Calculated properties

formula & space group & system & theory & remark & result \\
\hline
Ti$_{2}$SnN & - & (11$\bar{2}$0)-oriented film, around 8 Å in thickness, indices relative to the ordered structure's axes, outermost Sn exchanged for Pb & PBEsol & - & mean distance to the nearest neighbour 2.213 Å; height between the outermost atoms 6.918 Å; distance from a replaced site to the nearest atom of the rest of the film 2.971 Å \\
Ba$_{2}$In & Pnma & - & SOGGA & - & density of states within about 0.4 eV of the Fermi level 1.161 states/eV per atom \\
BaAu$_{2}$SiS$_{3}$Se & P1 & - & PBEsol & - & energy of formation -0.84 eV per atom \\
Hf$_{3}$Te$_{2}$ & I4/mmm & two-dimensional structure, 2 ML & vdW-DF3-opt2 & - & density of states within about 0.2 eV of the Fermi level 0.559 states/eV per atom \\
CaSc$_{2}$SiN$_{4}$ & Cmcm & neutral Sc vacancy, relative to the pure elements, supercell of 48 atoms & r2SCAN & - & defect formation energy 10.38 eV \\
Mg$_{3}$Y & Pm$\bar{3}$m & neutral Mg vacancy, 32-atom host supercell, Y-rich regime & PET-OMat-S (machine-learned potential) & - & defect formation energy 1.21 eV \\
ordered Ta$_{0.4375}$Nb$_{0.5625}$ & Pm$\bar{3}$m & neutral Ta vacancy (site 2 of 3), 32-atom host supercell, Nb-rich regime & r2SCAN & - & defect formation energy 2.37 eV \\
MgAgPdAl$_{2}$ & P$\bar{1}$ & - & MACE-MPA-0 (machine-learned potential) & - & shear modulus (Hill average) 24.41 GPa; Young's modulus (Hill average) 66.02 GPa; highest zone-centre vibration of the computed cell 341.2 cm⁻¹; Poisson's ratio (Hill average) 0.352; longitudinal speed of sound in a polycrystal 4.343 km/s; transverse speed of sound in a polycrystal 2.074 km/s \\
FePtPdNi$_{5}$ & Pmmm & neutral Ni vacancy (next to 2 Fe, 8 Ni and 2 Pt), relative to the pure elements, supercell of 32 atoms & r2SCAN & - & defect formation energy 1.77 eV \\
Y$_{5}$Ir$_{4}$In & P4/mmm & neutral Y vacancy (4-fold site), relative to the pure elements, supercell of 40 atoms & r2SCAN & - & defect formation energy 3.30 eV \\
HgMg3Te4 & Pmm2 & - & PBEsol & - & density 4.842 g/cm³; mean distance to the nearest neighbour 2.789 Å; lattice constant a 4.579 Å; lattice constant b 9.124 Å; lattice constant c 6.434 Å; mean distance from Mg to its 4 nearest neighbours 2.786 Å \\
Ru$_{2}$B$_{3}$ & P6$_{3}$/mmc & Na-on-Ru substitution, site fraction 1/16 & HSE06 & - & density of states within about 0.4 eV of the Fermi level 0.148 states/eV per atom \\
CoNi2Cu & I4/mmm & (100) surface, 7.0 Å film & r2SCAN & - & calculated band gap 0.00 eV \\
ZrIrNiAl & F-43m & (110) surface, 8.8 Å film & LDA & doubtful: it includes the strain energy of another functional's geometry & surface energy 2.09 J/m² \\
K$_{2}$TiBr$_{4}$I$_{2}$(0 0 1) surface & C2/m & 18.7 Å slab & PET-OMat-S (machine-learned potential) & - & surface energy 0.03 J/m² \\
KAgSiF$_{6}$ & P312 & neutral O in an interstitial position, relative to the pure elements, supercell of 27 atoms & rSCAN & doubtful: it includes the strain energy of another functional's geometry & defect formation energy 1.71 eV \\